According to HSE06 with independent particles, at 532 nm, TeO2 [P212121] (wavelength: 532) has a real part of the refractive index at 532 nm from HSE06 bands (provided the direct gap exceeds the photon energy) of 2.19 and an optical birefringence at λ = 532 nm calculated from HSE06 bands (provided ħω is below the direct bandgap) of 0.088.